We ran HSE06@PBE on ordered Sr₃Si₀.₅Ge₀.₅O in No. 44 and found that its theoretical band-gap energy is 0.64 eV.

We ran PBE on V₄TaSc in No. 216 and found that its mean density of states in a window of roughly ±0.2 eV centred on EF is 2.317 states/eV per atom.

We ran PBEsol on Al₄IrPt₃ in No. 146 and found that its calculated density is 12.84 g/cm^3, its mean nearest-neighbour distance is 2.564 Å, its cell length a is 6.883 Å, its c-axis length is 8.375 Å and its ⟨dNN⟩ (Ir site, 7-fold coordination) is 2.586 Å.

We ran PET-OMAD-S (machine-learned potential) on omega-phase Ti (under uniaxial strain of +1% in the [112̄0] direction) and found that its lowest zone-centre optic mode frequency (negative when imaginary) is 112.6 1/cm.